Task: estimate the optB88-vdW result for a Sr$_{K}$ center in Ag2 K1 Rb3 Sb2 [Pm] (substitution level 1/4) (remark: doubtful: it includes the strain energy of another functional's geometry).
Answer: ΔE$_{sub}$ 0.24 eV